Simulation summary

[DFT (r2SCAN)] FeGaAl (Pmmm): bulk modulus = 111 GPa
[DFT (r2SCAN)] LaYMg2Ni8 intermetallic (R3m, No. 160): bulk modulus = 125 GPa
[DFT (r2SCAN)] SrNiSnGe2 (strontium nickel tin germanide) (I4mm, No. 107): bulk modulus = 76 GPa
[DFT (r2SCAN)] ThCr2Si2-type BaZn2As2: bulk modulus = 55 GPa
[DFT (r2SCAN)] SrLaGa intermetallic (Pnma, No. 62): bulk modulus = 31 GPa
[r²SCAN+rVV10] PtSeS (R-3m, No. 166): bulk modulus = 44 GPa
[DFT (r2SCAN)] Gd2Ge2O7 (C2/m, No. 12): bulk modulus = 125 GPa
[DFT (r2SCAN)] SrMgAgSi2 (I-4m2): bulk modulus = 66 GPa
[DFT (r2SCAN)] Pd2CuGe (palladium copper germanide) (Cmcm, No. 63): bulk modulus = 161 GPa
[DFT (r2SCAN)] Nb3Cu2N (P4132): bulk modulus = 215 GPa
[r²SCAN+rVV10] CuSbTe2 (Pnma): bulk modulus = 41 GPa
[DFT (r2SCAN)] AuRhO2 (gold rhodium oxide) (P63/mmc, No. 194): bulk modulus = 189 GPa
[DFT (r2SCAN)] Cr2C (chromium carbide) (Pnnm, No. 58): bulk modulus = 129 GPa
[DFT (r2SCAN)] Ba3Bi2(PO4)4 (C2/c, No. 15): bulk modulus = 60 GPa
[DFT (r2SCAN)] YCuGa5 (P4/mmm): bulk modulus = 79 GPa
[DFT (r2SCAN)] ScPtCuSn intermetallic (F-43m, No. 216): bulk modulus = 137 GPa